When reacted B2H6 (rearranged) on hydroxylated (0001) surface of hexagonal La$_2$O$_3$ with 10.0 OH groups per nm² (adsorbed at a surface density of 0.83 × 10¹⁴ per cm²) is calculated with r2SCAN on r2SCAN+rVV10 geometries (remark: one of several forms of this termination; the surface is metastable, as it has a lower form; other products may be lower), the adsorption-induced vacuum level shift ΔE$_{vac}$ (relative to the surface without adsorbate) is 0.94 eV. When intact adsorbed 1,3-dimethylimidazol-2-ylidene on hydroxylated alpha-phase Al$_2$O$_3$ (0001) with 15.3 × 10¹⁴ bridging OH groups per cm² (adsorbed at a surface density of 0.73 × 10¹⁴ per cm²) is calculated with r2SCAN on r2SCAN+rVV10 geometries, the adsorption-induced vacuum level shift ΔE$_{vac}$ (relative to the surface without adsorbate) is -0.56 eV. We ran r2SCAN on r2SCAN+rVV10 geometries on intact adsorbed EtSH on bare Si(111), with adatoms and rest atoms (2×2) (coverage 0.65 per nm²) (remark: the real surface's full reconstruction is left out; at best metastable, as a reacted form is lower) and found that its adsorption-induced vacuum level shift ΔE$_{vac}$ (relative to the surface without adsorbate) is -0.93 eV. When intact adsorbed BF3 on bare monoclinic HfO2(-111) (coverage 0.76 per nm²) is calculated with r2SCAN on r2SCAN+rVV10 geometries, the adsorption-induced vacuum level shift ΔE$_{vac}$ (relative to the surface without adsorbate) is 0.55 eV. When reacted AlMe2Cl (split into CH3AlCl (on O) and C2H6 (with CH3 from the slab, with no bond to the surface)) on α-cristobalite SiO2(101) with 4.9 OCH3 per nm² (coverage 0.61 per nm²) is calculated with r2SCAN on r2SCAN+rVV10 geometries (remark: other products may be lower), the adsorption-induced vacuum level shift ΔE$_{vac}$ (relative to the surface without adsorbate) is 0.50 eV. We ran r2SCAN on r2SCAN+rVV10 geometries on adsorbed atomic O on β-Si$_3$N$_4$(10$\bar{1}$0) (4.5 NH$_2$/nm², 4.5 NH/nm²) (adsorbed at a surface density of 0.76 × 10¹⁴ per cm²) (remark: at best metastable, as a reacted form is lower; a bond of the surface opens) and found that its adsorption-induced vacuum level shift ΔE$_{vac}$ (relative to the surface without adsorbate) is -0.07 eV. When intact adsorbed InMe3 on AlN(10$\bar{1}$0) with coadsorbed NH$_2$ and H, one on each first-layer Al and N atom, respectively (adsorbed at a surface density of 1.08 × 10¹⁴ per cm²) is calculated with r2SCAN on r2SCAN+rVV10 geometries, the adsorption-induced vacuum level shift ΔE$_{vac}$ (relative to the surface without adsorbate) is 0.87 eV. We ran r2SCAN on r2SCAN+rVV10 geometries on reacted O3 (split into 3 × O (on Si)) on bare Si$_{0.5}$Ge$_{0.5}$(100) in the p(2×2) buckled-dimer reconstruction (adsorbed at a surface density of 0.82 × 10¹⁴ per cm²) (remark: one random arrangement of the alloy; other products may be lower) and found that its adsorption-induced vacuum level shift ΔE$_{vac}$ (relative to the surface without adsorbate) is -0.01 eV. We ran r2SCAN on r2SCAN+rVV10 geometries on intact adsorbed SiMe2(NMe2)2 on hydroxylated anatase TiO2(001), with 4.7 terminal OH per nm² (coverage 0.78 per nm²) (remark: the real surface's full reconstruction is left out; at best metastable, as a reacted form is lower) and found that its adsorption-induced vacuum level shift ΔE$_{vac}$ (relative to the surface without adsorbate) is -0.79 eV. When intact adsorbed SiMe3(NMe2) on beta-Ga$_2$O$_3$ (010) (clean surface) (adsorbed at a surface density of 0.73 × 10¹⁴ per cm²) is calculated with r2SCAN on r2SCAN+rVV10 geometries (remark: the surface is metastable, as it has a lower form), the adsorption-induced vacuum level shift ΔE$_{vac}$ (relative to the surface without adsorbate) is -1.24 eV. When reacted GaMe3 (split into C2H6Ga (on As) and CH3 (on Ga)) on bare In$_{0.5}$Ga$_{0.5}$As(110) surface (adsorbed at a surface density of 0.69 × 10¹⁴ per cm²) is calculated with r2SCAN on r2SCAN+rVV10 geometries (remark: the alloy is an ordered stand-in; other products may be lower), the adsorption-induced vacuum level shift ΔE$_{vac}$ (relative to the surface without adsorbate) is -0.35 eV.